Calculated properties

compound & system & functional & remark & interfacial N–Mo contact density (N in the film, Mo in the electrode) [per nm²] & closest N(film)···Mo(electrode) contact [Å] & mean contact distance d(N_film–Mo_electrode) [Å] & interfacial Al–Mo contact density (Al in the film, Mo in the electrode) [per nm²] & closest Al(film)···Mo(electrode) contact [Å] & mean contact distance d(Al_film–Mo_electrode) [Å] \\
\hline
Mo(110)/wz-Al0.67Sc0.33N(0001)/Mo(110) heterostructure under short-circuit conditions & 8 cation planes thick, ordered alloy with zigzag chains of the rarer cation, bcc Mo strained to fit the film, abrupt single-domain model, with 1/3 N added for each outermost cation at its top interface, polarized away from the top interface, at the interface that the polarization points away from & r2SCAN+rVV10 & not checked against measurements; an electrode reconstructed & 38.6 & 1.96 & 2.19 & 14.5 & 2.65 & 2.95 \\